Task: estimate the LAK ΔSCF on r2SCAN geometries result for an O atom (neighbours Ga at 1.89 Å (which has 4 O), Zn at 1.96 Å (4 O), Zn at 2.02 Å (4 O), Ga at 2.09 Å (3 O); 3.23 Å from the defect) at an O vacancy holding one H (charge -1; as H on metal; the missing O was bonded to 2 Ga and 1 Zn; nearest metals Ga at 1.6 Å, Zn at 1.7 Å, Ga at 2.1 Å, Ga at 3.1 Å and Zn at 3.5 Å) in a-InGaZnO4 (cooling rate 3 K/ps) (remark: not checked against measurements; a learned potential made the glass; it may ionize in a larger cell; metals trap two of the electrons, and in HSE06 such forms are almost never as stable as charge +1; without the cell's charged background, about 0.2 eV higher per unit of positive charge).
Answer: O 1s chemical shift in binding energy, referenced to the average of all O sites in the defect-free film 0.41 eV

Task: estimate the HSE06-D3(BJ)//r2SCAN+rVV10 with a ωB97M-V cluster correction result for the etch step (*O)3Si(CH3) + HF(g) + HF(g) → (*O)2SiF(CH3) + *OH + HF(g) (HF breaking the Si-O back bond, with a second HF as the proton's relay) on a-SiO2 (4.1 Si-CH3/nm²) (scission of the 1.66 Å bond at the Si with starting bonds Si-O 1.61, 1.64, 1.66 Å and Si-C 1.84 Å, in-plane cell area 1.45 nm²) (remark: not checked against measurements; may include the release of crowding strain; one patch of a glass that a learned potential made; one site of one small amorphous model).
Answer: ΔE_rxn with reactants and products at infinite separation -1.58 eV and energy of the adsorbed products relative to the separated reactants -1.92 eV